Calculated properties

At the r2SCAN level, LiPt3 [P6_3/mmc, #194] shows a computed bandgap energy of 0.00 eV.

At the HSE06 level, NaCuS [P4/nmm, #129] shows a computed bandgap energy of 1.69 eV.

According to r2SCAN, Ce3TlC [Pm-3m] has a computed bandgap energy of 0.00 eV.

At the DD-r2SCANH level, cubic perovskite KMgH3 shows a computed bandgap energy of 5.07 eV.